Simulation summary

Within r2SCAN meta-GGA, the neutral point defect B_Ga in scandium rhodium gallium boride Sc₂Rh₅GaB₂ (P4/mbm) (40-atom supercell, elemental reference states) is found to have an E_f of 2.36 eV.
Within SevenNet-l3i5 (machine-learned potential), a neutral Ca vacancy in Ca2ZnSn (P4/mmm) (32-atom cell, from the pure elements) is found to have an E_f of 1.57 eV.
Within r2SCAN meta-GGA, the neutral point defect V_Ti (12-fold site) in Ti₆BP₂ (P-62m) (27-atom supercell, elemental reference states) is found to have an E_f of 3.56 eV.
Within rVV10, the neutral point defect V_Ti in hafnium zirconium titanium sulfide Hf₂ZrTi₂S₁₀ (P-3m1) (45-atom supercell, elemental reference states) is found to have an E_f of 5.26 eV.
Within r2SCAN+rVV10+SOC, the neutral point defect Gaᵢ in platinum gallium oxide Pt₃GaO₈ (R-3m) (24-atom supercell, elemental reference states) is found to have an E_f of -2.61 eV.
Within r2SCAN meta-GGA, a neutral Yb vacancy in YbMn2Ge2 (I4/mmm) (25-atom cell, from the pure elements) (remark: doubtful: it includes the strain energy of another functional's geometry) is found to have an E_f of 3.72 eV.
A neutral S vacancy (next to 3 Hg and 1 Zn) in MgHg3Zn2S6 (Cm) (36-atom cell, from the pure elements) was studied in GGA-PBEsol, where its E_f equals 1.59 eV.
Within r2SCAN+SOC, the neutral point defect V_Al in Sc-Ga-Al compound Sc₂Ga₂Al (P4/mbm) (30-atom supercell, elemental reference states) (remark: doubtful: it includes the strain energy of another functional's geometry) is found to have an E_f of 2.11 eV.
Within rev-vdW-DF2, the neutral point defect Pb_S (site 3 of 5) in Cd₃Pb₃S₅Se (P1) (24-atom supercell, elemental reference states) (remark: doubtful: it includes the strain energy of another functional's geometry) is found to have an E_f of 3.35 eV.
Within HSE06 hybrid DFT, the neutral point defect Ta_Sr in strontium nickel tantalum oxide Sr₂NiTaO₆ (I4/m) (40-atom supercell, elemental reference states) (remark: doubtful: it includes the strain energy of another functional's geometry) is found to have an E_f of -1.28 eV.
Within HSE06 hybrid DFT, the neutral point defect P_Sb (next to 1 Al and 3 In) in Al₄In₄P₅Sb₃ (Pm) (64-atom supercell, elemental reference states) (remark: doubtful: it includes the strain energy of another functional's geometry) is found to have an E_f of -0.58 eV.
Within GAM, the neutral point defect V_Ta (next to 1 Nb and 7 W) in Ta-Nb-W compound Ta₃NbW₈ (P3m1) (36-atom supercell, elemental reference states) (remark: doubtful: it includes the strain energy of another functional's geometry) is found to have an E_f of 5.88 eV.
Within r2SCAN meta-GGA, a neutral C vacancy in Al4CN2O (I-42m) (40-atom cell, from the pure elements) is found to have an E_f of 4.25 eV.
The neutral point defect Pᵢ in In₆PAs₃Sb₂ (P-4m2) (24-atom supercell, elemental reference states) was studied in GGA-PBEsol, where its E_f equals 1.97 eV.
Within rev-vdW-DF2, the neutral point defect Ru_In in Nb-Ru-In compound Nb₂Ru₃In (P4/mmm) (24-atom supercell, elemental reference states) (remark: doubtful: it includes the strain energy of another functional's geometry) is found to have an E_f of 1.76 eV.
The neutral point defect V_Te (site 3 of 3) in CdPb₅Se₃Te₃ (Pmm2) (24-atom supercell, elemental reference states) was studied in vdW-DF-cx (remark: doubtful: it includes the strain energy of another functional's geometry), where its E_f equals 2.31 eV.
Within PET-OMat-S (machine-learned potential), the neutral point defect Bᵢ in rhodium platinum telluride Rh₃PtTe₈ (C2/m) (36-atom supercell, elemental reference states) is found to have an E_f of 1.67 eV.
A neutral Zr-on-Mg antisite in MgZrPdZn (F-43m) (32-atom cell, from the pure elements) was studied in PET-OMat-S (machine-learned potential), where its E_f equals 0.71 eV.
Within rVV10, the neutral point defect Se_Pb (site 1 of 2) in Pb₆Se₅Te (C2/m) (36-atom supercell, elemental reference states) (remark: doubtful: it includes the strain energy of another functional's geometry) is found to have an E_f of 2.02 eV.
The neutral point defect V_Sn (site 1 of 3) in Sr-Nb-Sn compound SrNb₆Sn₆ (P6/mmm) (26-atom supercell, elemental reference states) was studied in GGA-PBEsol, where its E_f equals 3.91 eV.
Within r2SCAN meta-GGA, the neutral point defect V_Au (site 4 of 7) in Pd-Au-In compound PdAu₁₄In (Amm2) (32-atom supercell, elemental reference states) is found to have an E_f of 0.31 eV.
Within r2SCAN meta-GGA, a neutral Al vacancy in Ag6Al (R-3) (28-atom cell, Al-rich) is found to have an E_f of 1.07 eV.
Within r2SCAN meta-GGA, a neutral Ga vacancy in Sc2AgGa2 (P4/mbm) (30-atom cell, from the pure elements) is found to have an E_f of 1.88 eV.
The neutral point defect Si_Ge (site 1 of 4) in Sn₇Ge₄Si (P3m1) (36-atom supercell, elemental reference states) was studied in GGA-PBEsol, where its E_f equals 0.26 eV.